Simulation summary

We ran rev-vdW-DF2 on the cleavage of CH₃CH₂OH* into CH₃CH₂O* and H* on the (111) face of rhodium predosed with 2.5 Me-amd per square nanometre (1.57 nm² cell, Me-amd: N,N'-dimethylacetamidinate) and found that its stretched O-H bond length in the TS geometry (bond breaking) is 1.54 angstrom, its ν_imag of the transition state (magnitude, slab frozen) is 414 cm^-1, its net QTAIM charge on the adsorbate in the transition state is -0.35 e and its ZPE correction to the forward barrier is -0.21 eV.